W adatom on free-standing 1H-MoS2 monolayer with a MoS_6 vacancy, one Mo removed with all six nearest S
functional: RPBE on r2SCAN+rVV10 geometries
remark: not checked against measurements; the empty opening is metastable; a trap on the path costs more to leave; assumes that the spin changes freely; leaving the opening costs more
barrier to pass through the sheet from where it lands: 0.40 eV

Si (elemental silicon), B_Si-Al_Si pair, charge -1, spin 1/2, about C3v symmetry, nucleus: Si with 3 Si at 2.34 to 2.37 Å and 1 Al at 2.46 Å, 3.99 Å from the atom with the most spin, mean of 3 alike
functional: PBEsol on HSE06 geometries
remark: probably depends on the cell's size; the isotropic part lacks core polarization
isotropic ²⁹Si hyperfine coupling a: -2.61 MHz
axial ²⁹Si hyperfine coupling b (A∥ = a + 2b): -1.84 MHz

gas-phase dissociative ionization e⁻ + Me2CO → CH3C(O)CH2⁺ (rearranged) + H + 2 e⁻, parent molecule: acetone
functional: B2GP-PLYP-D3(BJ)//ωB97X-D3(BJ)
remark: this method's mean absolute error is over its lab check's limit
thermochemical threshold energy at 0 K: 10.72 eV

Ni (nickel) (space group Fm-3m), Cl at a vacancy trap site, ferromagnetic
functional: r2SCAN on rescaled RPBE geometries
remark: not checked against measurements; this functional tends to overestimate metals' moments
log10 of the vacancies per host atom needed to trap half of the Cl (100 °C): -58.9
log10 of the vacancies per host atom needed to trap half of the Cl (400 °C): -33.6
log10 of the vacancies per host atom needed to trap half of the Cl (800 °C): -21.9

CF2O adsorbed on the Co (0001) facet
functional: rev-vdW-DF2
zero-point energy change on adsorption: -0.02 eV
net Bader charge on the adsorbate: -0.82 e
work function change on adsorption (one adsorbate per 0.85 nm²): 0.50 eV
highest harmonic wavenumber of the adsorbate: 1022 cm-1

an extra Co atom in amorphous TiO2, charge +2, Fermi level at mid-gap, mean over cells' lowest sites
functional: DFT-r2SCAN
remark: not checked against measurements; a learned potential made the glass
solution energy (against bulk Co): -1.88 eV
solution energy (against a free Co atom): -6.51 eV

cubic indium sesquioxide, N_O-N_O pair, in its lowest form at each charge
functional: DFT-HSE06
remark: not checked against measurements
relaxation volume (charge +1, Fermi level at the valence band top): 3.9 Å³
relaxation volume (charge +1, Fermi level at the conduction band bottom): 9.9 Å³

the reaction W(C2H5)F4* → WF4* + C2H5* on W(110)
functional: r2SCAN+rVV10//rev-vdW-DF2
remark: the same calculation in rev-vdW-DF2 missed its lab check
activation barrier from the adsorbed reactant: 0.21 eV

Sc-substituted wurtzite AlN (33.3% cation-site substitution), (0001) film at -3% biaxial strain, one quasi-random Al32Sc16N48 cell, uniform polarization reversal through the layered hexagonal structure
functional: r2SCAN+rVV10
remark: this method missed its lab check; real films switch at far lower fields
intrinsic coercive field from the path's steepest slope (forward): 36.2 MV/cm
intrinsic coercive field from the path's steepest slope (backward): 36.2 MV/cm

amorphous In-Zn oxide (In:Zn = 1:1), In atom (neighbours O at 2.11, 2.12, 2.17, 2.19 and 2.30 Å; nearest metal In at 3.17 Å; 7.27 Å from the defect) at an O vacancy holding one H (charge 0; as H on metal; the missing O was bonded to 2 In and 2 Zn; nearest metals In at 2.0 Å, Zn at 2.1 Å, In at 2.2 Å, Zn at 2.3 Å and Zn at 3.0 Å)
functional: HSE06 on r2SCAN geometries
remark: not checked against measurements; a learned potential made the glass; it may ionize in a larger cell; this method's Ga and In couplings were 30 to 70% too small in two measured radicals; the isotropic part lacks core polarization; this form is never the stable one in HSE06
isotropic ¹¹⁵In hyperfine coupling: 113 MHz
principal ¹¹⁵In hyperfine value (smallest in size): 110 MHz
principal ¹¹⁵In hyperfine value (middle in size): 110 MHz
principal ¹¹⁵In hyperfine value (largest in size): 119 MHz

a-InGaZnO (In:Ga:Zn = 1:2:1), O atom (bonded to 3 Ga; 2.36 Å from the defect) at an O vacancy holding two H (charge +2; as one H on metal and a hydroxyl; the missing O was bonded to 2 In, 1 Ga and 1 Zn; nearest metals Zn at 2.0 Å, Ga at 2.1 Å, In at 2.5 Å, In at 2.9 Å and Ga at 3.2 Å)
functional: DFT-r2SCAN
remark: not checked against measurements; a learned potential made the glass; without the cell's charged background, about 0.2 eV higher per unit of positive charge; with the core hole its sign may differ
initial-state O 1s binding-energy shift (relative to its element's mean in the defect-free film): 0.77 eV
initial-state O 1s binding-energy shift (relative to the same atom without the defect): 0.10 eV

Mo substituting for one Ti atom at a depth of 2.2 Å in Ti(0001)
functional: rev-vdW-DF2
remark: magnetic, but relaxed without spin
height of Mo above the clean surface's top atoms: -2.33 Å
displacement of Mo from the lattice site: 0.31 Å
distance from Mo to the nearest Ti: 2.58 Å
Bader charge of Mo: -1.78 e
largest displacement of a host atom: 0.33 Å